DFT results

ωB97M-V//ωB97X-D3(BJ) predicts that gaseous Se(OiPr)2 (name: diisopropoxoselenium) has a Se 4p share of the orbital emptied by vertical ionization of 82 %, a O 2p share of the orbital emptied by vertical ionization of 12 % and a root-mean-square radius of the orbital emptied by vertical ionization of 1.6 Å.